formula  space group  functional  remark  bulk over shear modulus  longitudinal sound speed [km/s]  transverse sound speed [km/s]  mean sound speed [km/s]  Debye temperature [K]  minimum lattice thermal conductivity [W/(m K)]
monoclinic lithium iron(III) pyrophosphate  P21  r2SCAN+U  -  1.43  6.54  3.93  4.35  570  1.6
SrTa2O6  Pnma  r2SCAN meta-GGA  -  1.68  5.68  3.28  3.64  458  1.2
hexagonal V12P7  P-6  r2SCAN meta-GGA  metallic, and in good metals electrons carry most of the heat  1.84  7.96  4.47  4.98  637  1.7
Bi14PdBr16  P-1  r2SCAN+rVV10  -  3.07  2.00  0.96  1.08  98  0.21
NiPd3O6  Cmmm  r2SCAN+U  -  3.15  6.34  3.00  3.37  452  1.4
orthorhombic Ru6Al5Ge  Cmmm  r2SCAN meta-GGA  metallic, and in good metals electrons carry most of the heat  1.89  6.75  3.76  4.18  526  1.4
PtGaCrO6  P42nm  r2SCAN meta-GGA  metallic, and in good metals electrons carry most of the heat  2.34  7.07  3.69  4.13  570  1.7
monoclinic SrCa5Te6  C2/m  r2SCAN+rVV10  -  1.54  4.14  2.44  2.71  252  0.49
Sc3Ag2Al2  Cmmm  r2SCAN meta-GGA  metallic, and in good metals electrons carry most of the heat  2.10  5.17  2.79  3.11  345  0.83
hexagonal Sc2BiSb  P63/mmc  r2SCAN+rVV10  metallic, and in good metals electrons carry most of the heat  1.70  4.30  2.47  2.74  275  0.58
orthorhombic CaMgPtIn  Amm2  r2SCAN meta-GGA  metallic, and in good metals electrons carry most of the heat  2.10  3.88  2.10  2.34  247  0.56
tetragonal Nb6WRh  I4/mmm  r2SCAN meta-GGA  metallic, and in good metals electrons carry most of the heat  2.75  5.48  2.71  3.04  351  0.91
orthorhombic CaIrIn2  Cmcm  r2SCAN meta-GGA  metallic, and in good metals electrons carry most of the heat  2.74  3.64  1.81  2.03  214  0.51
tetragonal Mg5Ag4Al  P4/mmm  r2SCAN meta-GGA  metallic, and in good metals electrons carry most of the heat  2.58  4.39  2.22  2.49  282  0.71
monoclinic AuGaSe2  Cc  r2SCAN+rVV10  -  2.02  2.82  1.54  1.72  178  0.40
monoclinic La6As5Te  C2/m  r2SCAN+rVV10  metallic, and in good metals electrons carry most of the heat  1.66  4.54  2.62  2.91  279  0.56
LaY2In2  P4/mbm  r2SCAN meta-GGA  metallic, and in good metals electrons carry most of the heat  1.84  3.85  2.16  2.41  231  0.47
orthorhombic Gd2WO6  P212121  r2SCAN meta-GGA  -  2.32  5.24  2.74  3.07  384  1.1
trigonal Zr3GeCN  P-3m1  r2SCAN meta-GGA  metallic, and in good metals electrons carry most of the heat  1.77  6.79  3.85  4.28  517  1.3
monoclinic HoCoB5O10  P21/c  r2SCAN+U  -  2.55  7.21  3.66  4.10  591  1.9
tetragonal MgNiCu2  P4/mmm  r2SCAN meta-GGA  metallic, and in good metals electrons carry most of the heat  2.02  5.48  3.00  3.34  430  1.2
monoclinic zirconium pentatelluride  Cm  r2SCAN+rVV10  -  1.57  2.59  1.52  1.68  157  0.31
rhombohedral Fe3IrSi4  R3  r2SCAN meta-GGA  metallic, and in good metals electrons carry most of the heat  1.75  6.40  3.65  4.05  532  1.5
tetragonal Ta2WFe  P4/mmm  r2SCAN meta-GGA  metallic, and in good metals electrons carry most of the heat  2.84  4.55  2.23  2.50  297  0.80